TaPd (P4/mmm, #123) by AM05 -> enthalpy of formation -0.31 eV atom⁻¹
Sc$_2$PSe (P4/mmm, #123) by PBEsol -> enthalpy of formation -1.65 eV atom⁻¹